{"compound": "a-Si3N4 with an areal density of 4.3 per nm² for NH2 and 4.3 per nm² for NH", "system": "reaction N-H* + SiH4 → N-SiH3* + H2, cell footprint 1.16 nm², gas pressure set to 10 Pa", "method": "transition-state theory on ωB97M-V//r2SCAN+rVV10", "remark": "r2SCAN+rVV10 missed its lab check on sticking probabilities; its edge-sharing tetrahedra may be unusually reactive; one patch of a glass that a learned potential made; the saddle may be that of another motion; the slab has a lower form", "Arrhenius activation energy of the surface reaction starting from the adsorbed state at 250 °C [eV]": 1.57, "log k (base 10, k in s⁻¹) for the surface reaction from the adsorbed state at 250 °C": -4.1, "lg(k_rev/s⁻¹), T = 250 °C": -9.6, "log10 of the fraction of impinging molecules that react at 250 °C": -15.8}
{"compound": "fluorine-modified amorphous HfO2 in which 6.7 out of 6.7 OH per nm² have been substituted by F", "system": "reaction OH(surface) + HF(g) → F(surface) + H2O(g), 1.20 nm² surface cell", "method": "rev-vdW-DF2//r2SCAN+rVV10", "remark": "not checked against measurements; a rebuilt layer, which a real surface needn't reach; one patch of a glass that a learned potential made", "average reaction energy from zero to this coverage [eV]": -0.35, "avg. reaction energy, initial coverage 5.0 nm⁻², final coverage as stated [eV]": -0.13}
{"compound": "the gas-phase reaction Zr(MeCp)2Me(OMe) → Zr(MeCp)2HMe + HCHO", "method": "transition-state theory on ωB97M(2)//PBE0-D3(BJ)", "remark": "not checked against measurements; the saddle lies below the separated products", "decadic logarithm of k∞ in s⁻¹ at a temperature of 200 °C": -13.4, "decadic logarithm of k∞ in s⁻¹ at a temperature of 300 °C": -8.8, "decadic logarithm of k∞ in s⁻¹ at a temperature of 400 °C": -5.7}
{"compound": "the coincidence interface of Si-terminated CoSi2(111) with bcc Ta(110)", "system": "matched at 5:8 surface cells, rotated by 24.7°, Ta strained by 0.5% and -1.5%", "method": "r2SCAN+rVV10", "remark": "the same calculation in r2SCAN missed its lab check; an idealized interface", "work of adhesion [J/m²]": 4.45}
{"compound": "MoF6 adsorbed on 4H-SiC(0001) with monolayer H termination of the top Si atoms", "system": "molecular adsorption, coverage 1.02 nm⁻²", "method": "r2SCAN+rVV10", "remark": "the gap nearly closes, so it's sensitive to the cell and method", "minimum nonbonded Mo(ads)···H(surf) distance [Å]": 3.64, "maximum adsorption-induced Mo–F bond length change [Å]": 0.003}
{"compound": "alpha-quartz SiO2", "space_group": "P3221", "system": "Y on Si's site, charge +1, spin 1, about C1 symmetry, nucleus: Si with 4 O at 1.59 to 1.67 Å, 3.94 Å from the atom with the most spin", "method": "r2SCAN on HSE06 geometries", "remark": "a lower, rearranged state exists; the isotropic part lacks core polarization", "²⁹Si isotropic hf coupling (Axx + Ayy + Azz)/3 [MHz]": 18.5, "axial component b of the ²⁹Si hyperfine tensor (A∥ = a + 2b) [MHz]": -0.50}
{"compound": "Al(C2H5)3I* dissociation to Al(C2H5)2I* + C2H5* on Al3Ti(110)-Al", "method": "harmonic transition-state theory on RPBE//rev-vdW-DF2", "remark": "the saddle is mainly another motion than the bond's breaking", "log10 of the forward rate constant in s⁻¹ at 200 °C": 9.4, "log10 of the forward rate constant in s⁻¹ at 300 °C": 10.0, "log10 of the forward rate constant in s⁻¹ at 400 °C": 10.5, "log10 of the reverse rate coefficient in s⁻¹ per surface site at 300 °C, for unit coverages of the reacting species": 7.1}
{"compound": "sapphire (aluminium oxide)", "system": "Ta substitutional on Al, +2 charge state, 1 × 10²⁰ defects per cm³, excluding scattering by free carriers, isotropic average", "method": "r2SCAN + T-matrix and Boltzmann transport", "remark": "this method missed its lab check on dopants that give free carriers; may not be converged in the phonon mesh", "κ_lat at 300 K with the defects modeled as pure mass disorder [W/(m K)]": 28.0}
{"compound": "[HfCl3(H2O)5]+ (solvent: water)", "system": "snub disphenoid, spin singlet", "method": "B3LYP-D4/C-PCM with no outer waters", "O–H bond length for the most positively charged H [Å]": 0.973, "vibrational ZPE [kJ/mol]": 338.8, "hafnium coordination number (CN)": 8}
{"compound": "a free-standing (111) film of 5 cation layers cut from polar orthorhombic (Pca21) ZrO2", "system": "polar axis c, with 1 × (F⁻ added on the positive face and O replaced by F on the negative face) per 46 Å² cell", "method": "PBEsol on r2SCAN+rVV10 geometries", "remark": "not checked against measurements", "surface formation energy (mean of both faces, relative to the crystal and free HF and H2O at 0 K) [J/m²]": 0.77, "E_rel w.r.t. bulk monoclinic P21/c, HF(g) and H2O(g) at 0 K [meV per cation]": 272.7, "energy of the uncleaved crystal above the bulk monoclinic phase (space group P21/c) [meV per cation]": 52.3, "total-energy change from the pristine slab per charge pair introduced at the surfaces, with HF as reactant and H2O as product (negative = exothermic) [eV]": -2.966, "vacuum-level shift on going from the negatively to the positively polarised face [eV]": 0.31}
{"compound": "surface decomposition of Al(CH2CHCH2)* to Al* + CH2CHCH2* on the mixed Al/Ni termination of NiAl(110)", "method": "rev-vdW-DF2", "remark": "this method puts whole depositions too far uphill", "reaction energy E_rxn, non-interacting separate adsorbates [eV]": 0.75}
{"compound": "gas-phase reaction Al(CH3CH(CH3)O)(CH3)2 + Si(OH)(CH3)(OSiH3)2 → Al(OSi(CH3)(OSiH3)2)(CH3)2 + CH3CH(CH3)OH", "system": "second reactant: a molecular model of a silanol beside a methyl; surface modeled: a low-k organosilicate", "method": "ωB97M-V//ωB97X-D3(BJ)", "remark": "not checked against measurements; the pair has a much lower bound form, so the molecule may stay on the site instead; the new group bends back onto the metal, which a surface may not allow", "molar reaction enthalpy ΔrH at T = 298 K [kJ/mol]": -33.4, "Gibbs free energy of reaction at 100 °C and 1 bar [kJ/mol]": -18.7, "Gibbs free energy of reaction at 200 °C and 1 bar [kJ/mol]": -15.7, "Gibbs free energy of reaction at 300 °C and 1 bar [kJ/mol]": -12.8, "Gibbs free energy of reaction at 400 °C and 1 bar [kJ/mol]": -10.1}
{"compound": "H_1 on Ti(0001)", "method": "RPBE", "remark": "not checked against measurements", "energy change on adsorbing an isolated atom on the surface (negative if bound) [eV]": -3.267}
{"compound": "a free-standing (001) film of 6 cation layers cut from polar orthorhombic (Pca21) ZrO2", "system": "polar axis c, 1×2 cell, with 2 × (OH⁻ added on the positive face and H⁺ added on the negative face), doped with 1 Ti for Zr per 53 Å² cell, dopants in the outermost cation layer at the polarization's positive face", "method": "one-shot HSE06 on r2SCAN+rVV10 orbitals and geometries", "remark": "not checked against measurements", "dopant formation energy with rutile TiO2 as source and monoclinic ZrO2 as sink [eV per Ti]": -0.629}
{"compound": "outward O diffusion at Si-terminated C54 TiSi2(111)", "system": "axes a < b < c, the most weakly bound atom of an adsorbed layer of 4.4 O atoms/nm² (3 per cell), with the others left on the surface, from its most stable site up to 2.15 Å deep to that on the surface", "method": "rev-vdW-DF2", "remark": "not checked against measurements; the clean surface is partly reconstructed; metastable, as a structure with a displaced host atom lies lower", "overall energy barrier without zero-point correction [eV]": 0.14, "ZPE(TS) − ZPE(IS) [eV]": -0.02, "pre-exponential factor k0 of the rate coefficient at 300 °C [s⁻¹]": 8.1e+12}
{"compound": "the gas-phase dissociative electron attachment e⁻ + InOF → InF⁻ + O", "method": "r2SCAN-D4//ωB97X-D3(BJ)", "remark": "not checked against measurements", "0 K thermochemical limit for the reaction [eV]": 1.86}
{"compound": "DB_In (back bonds to 2 P + 1 O) near the Al2O3/InP interface on the In-terminated (001) face of InP", "system": "0.5 Å into the InP from interface 1, the upper cation-terminated (001) face of InP against Al2O3, total charge 0, reaction: In• + H2 → In-H + H", "method": "LC-ωPBE", "remark": "one path at one site in one model; the released atom ends up bonded, not free; not checked against measurements", "Ea (forward) [eV]": 1.16}
{"compound": "layered hexagonal (held flat) AlN with Gd on 16.7% of the cation sites", "system": "clamped to the wurtzite phase's (0001) plane at +2% biaxial strain, one quasi-random Al40Gd8N48 cell", "method": "r²SCAN", "remark": "not checked against measurements", "relative energy with respect to the wurtzite film [meV per formula unit]": 315.4}
{"compound": "reaction AlH(N(CH3)2)2* → AlH(N(CH3)2)* + N(CH3)2* on Al-terminated Al3Ta(110)", "method": "RPBE//rev-vdW-DF2", "activation energy from the adsorbed reactant [eV]": 1.15, "transition-state energy referenced to the vapour-phase reactant [eV]": -0.56}
{"compound": "silicon", "space_group": "Fd-3m, No. 227", "system": "decohesion between adjacent (210) planes, fracture between adjacent planes of atoms initially 0.61 Å apart", "method": "r2SCAN+rVV10 on r2SCAN geometries", "remark": "not checked against measurements", "relaxed W_sep (1×1 cell, total for the two surfaces) [J/m²]": 3.67, "unrelaxed cleavage energy (total for both faces) [J/m²]": 4.76, "peak cohesive stress in unrelaxed cleavage, approximated by the stress at r2SCAN's peak-stress opening [GPa]": 31.0}
{"compound": "amorphous In-Ga-Zn oxide (In:Ga:Zn = 3:1:2)", "system": "O atom (bonded to 2 In and 1 Zn; to 3 In and 1 Zn without the defect; 2.41 Å from the defect) at an O vacancy (charge +2; the missing O was bonded to 3 In and 1 Zn; nearest metals Zn at 1.9 Å, In at 2.3 Å, In at 2.4 Å, In at 2.6 Å and In at 3.4 Å)", "method": "HSE06 on r2SCAN geometries", "remark": "such values missed their lab check; a learned potential made the glass; includes a lasting rearrangement of the glass", "nuclear quadrupole coupling constant C_Q of ¹⁷O [MHz]": 4.02}
{"compound": "Si0.5Ge0.5(100)-(2×1) with its dimer atoms each bearing one H", "system": "etch step (*Si)2(*SiH)GeF + HF(g) + H2O(g) → (*Si)2GeF2 + *SiH2 + H2O(g) (HF breaking the Ge-Si dimer bond, with H2O as the proton's relay), 1.22 nm² cell, Ge site starting with one 1.76 Å bond to F and 2.40, 2.41 and 2.45 Å bonds to Si", "method": "transition-state theory on rev-vdW-DF2//r2SCAN+rVV10", "remark": "r2SCAN+rVV10 missed its lab check on barriers; one random arrangement of the alloy", "log10 k (k in s⁻¹) at 25 °C, starting from the adsorbed state": -11.6, "log10 k (k in s⁻¹) at 250 °C, starting from the adsorbed state": -1.6, "log10 k (k in s⁻¹) at 600 °C, starting from the adsorbed state": 3.6}
{"compound": "Mo/o-Hf0.5Zr0.5O2/Mo stack in short circuit ((001)-oriented Pca2_1 film, (110)-oriented metal)", "system": "abrupt single-domain model, ordered alloy of 8 cation layers, bcc Mo coherently strained to the film, cubic fluorite as the polarization reference, 1/2 ML of H added at the top interface (1 ML = one per outermost cation)", "method": "LDA on r2SCAN+rVV10 geometries", "remark": "not checked against measurements; such voltages were far off in lab checks, mostly with the wrong sign", "top-minus-bottom electron barrier asymmetry at D = 0, expressed as a voltage [V]": 0.13}
{"compound": "the aqueous cleavage of the Si-F bond of Si(OH)2F-F by acid hydrolysis with H3O⁺", "system": "3 further explicit waters, etchant at 1 mol/L, associative path", "method": "PBE0-D3(BJ)/SMD//B3LYP-D4", "remark": "this method missed its lab check; probably too high, as the hydronium must stay beside the bond", "Gibbs free energy of activation ΔG‡ at 25 °C for the greatest climb from the reactants or any previously reached minimum [kJ/mol]": 88.8, "log10 k (Eyring, per bond, k in s⁻¹, 25 °C, 1 M etchant)": -2.8}